diamond cubic silicon, Ge_i defect, charge +1, spin 1/2, about C3v symmetry, nucleus: Si with 4 Si at 2.38 to 2.40 Å and 1 Ge at 2.71 Å, 2.71 Å from the atom with the most spin by DD-PBE0 on HSE06 geometries (remark: this charge is never the stable one; probably depends on the cell's size; the isotropic part lacks core polarization) -> A_iso(²⁹Si) -123 MHz, ²⁹Si anisotropic HFCC A_aniso (A∥ = A_iso + 2A_aniso) 0.61 MHz